Measurements on NaBF4 (phase not stated) find a density of 2.47 g/cm³ (298 K, orthorhombic crystals).
Q: What does PBE give for NaBF₄ (Cc, no. 9)?
A: The volumetric mass density is 1.36 g/cm3, the E_compound − E_competing phases is 26 meV atom⁻¹ and the cohesion energy is 4.92 eV per atom.

Q: What does r2SCAN give for Gd₂OsO₇ (P1̄, no. 2)?
A: The volumetric mass density is 7.09 g/cm3, the E_compound − E_competing phases is 74 meV atom⁻¹ and the cohesion energy is 5.91 eV per atom.

Q: What does r2SCAN give for Cs₄ZnAs₂ (R3̄m, no. 166)?
A: The volumetric mass density is 3.86 g/cm3, the E_compound − E_competing phases is -110 meV atom⁻¹ and the cohesion energy is 2.01 eV per atom.

Q: What does r²SCAN+rVV10 give for KYSiSe4 (P212121)?
A: The volumetric mass density is 4.04 g/cm3, the E_compound − E_competing phases is 6 meV atom⁻¹ and the cohesion energy is 4.41 eV per atom.

Task: estimate the PBEsol result for CaNb₃O₆ (P6₃22, no. 182).
Answer: volumetric mass density 5.29 g/cm3 and DOS(E_F) 0.23 per eV per atom

Task: estimate the PBE result for HfOsGe (Pnma).
Answer: volumetric mass density 14.53 g/cm3, E_compound − E_competing phases 42 meV atom⁻¹, cohesion energy 6.73 eV per atom and DOS(E_F) 0.07 per eV per atom

Task: estimate the r²SCAN+rVV10 result for Tl₂Hg₂CdSe₄ (C2/m, no. 12).
Answer: volumetric mass density 7.92 g/cm3, E_compound − E_competing phases 71 meV atom⁻¹ and cohesion energy 2.40 eV per atom

Q: What does r2SCAN give for KAuTe (R32, no. 155)?
A: The volumetric mass density is 6.00 g/cm3.